Simulation summary

r2SCAN+D4 gives NbON in #59 a mean electron mass of 0.48 m_e.
r²SCAN predicts that SrLa₂O₄ in #62 (remark: without LO-TO splitting) has a top optical phonon of 559 cm-1.